DFT results

1. CsAu2F7 [Cmce]: r2SCAN ΔE_f -1.6 eV atom⁻¹
2. ordered Sr0.5Ca0.5Rh2As2 [#123]: r2SCAN ΔE_f -0.9 eV atom⁻¹
3. Cr2Mo2Si2N7 [#164]: r2SCAN ΔE_f -0.9 eV atom⁻¹
4. Li2TcBr6 [#12]: r²SCAN+rVV10 ΔE_f -1.0 eV atom⁻¹
5. RbInS2 [#140]: r2SCAN ΔE_f -1.1 eV atom⁻¹
6. LaBiOTe2 [#166]: r²SCAN+rVV10 ΔE_f -1.7 eV atom⁻¹
7. Ta2VC2 [#166]: r2SCAN ΔE_f -0.6 eV atom⁻¹
8. Ca2PdHg [#225]: PBE ΔE_f -0.6 eV atom⁻¹
9. LaMgB8 [#47]: PBE ΔE_f -0.3 eV atom⁻¹
10. NH4PCl4 [#2]: r²SCAN+D4 ΔE_f -0.7 eV atom⁻¹
11. Rb2CeCl6 [#225]: PBE ΔE_f -2.1 eV atom⁻¹
12. Cd(OH)2 [Cmc21]: r²SCAN+D4 ΔE_f -1.2 eV atom⁻¹; vs measured: Cd(OH)2 (P-3m1): formation enthalpy = -560.7 kJ/mol (298.15 K, precipitated)
13. Re2MnB3 [#63]: PBE ΔE_f -0.3 eV atom⁻¹
14. ZrBe2 [P6/mmm]: r2SCAN ΔE_f -0.2 eV atom⁻¹
15. Al3O3N [#221]: r²SCAN+rVV10 ΔE_f -2.6 eV atom⁻¹
16. LuMgRh4Bi2 [#166]: r2SCAN ΔE_f -0.4 eV atom⁻¹
17. KCaNi2H6 [#225]: r2SCAN ΔE_f -0.3 eV atom⁻¹
18. KInGe2O6 [#15]: r2SCAN ΔE_f -1.9 eV atom⁻¹
19. BaMn2Te3 [#63]: r2SCAN ΔE_f -1.1 eV atom⁻¹
20. Cs2NaLaF6 [Fm-3m]: PBE ΔE_f -3.3 eV atom⁻¹
21. Rb4BiSnI3 [#164]: r²SCAN+rVV10 ΔE_f -1.2 eV atom⁻¹
22. Sc2Ti2O5Se2 [I4/mmm]: r2SCAN ΔE_f -3.0 eV atom⁻¹
23. Na2PbO3 (sodium plumbate) [#12]: r2SCAN ΔE_f -1.5 eV atom⁻¹; vs measured: Na2PbO3 (phase not stated): formation enthalpy = -205 kcal/mol, or -1.48 eV/atom (298 K)
24. Li2Ti2O5 (lithium dititanate) [#12]: r2SCAN ΔE_f -3.0 eV atom⁻¹
25. KUNbO6 [#57]: r2SCAN ΔE_f -3.0 eV atom⁻¹
26. Li2CaCrO4 [#121]: r²SCAN+U ΔE_f -2.5 eV atom⁻¹
27. Ba2La2Cu4O9 [#99]: r2SCAN ΔE_f -2.1 eV atom⁻¹
28. Na8Fe3S8 [#5]: r2SCAN ΔE_f -1.1 eV atom⁻¹
29. CaZnF4 [#13]: r2SCAN ΔE_f -3.4 eV atom⁻¹
30. Ti4N5 [#87]: r2SCAN ΔE_f -1.7 eV atom⁻¹
31. Cs2MnO3 [#5]: r²SCAN+U ΔE_f -1.7 eV atom⁻¹
32. orthorhombic barium chloride [#62]: r²SCAN0 ΔE_f -3.0 eV atom⁻¹; vs measured: formation enthalpy = -858 kJ/mol, or -2.96 eV/atom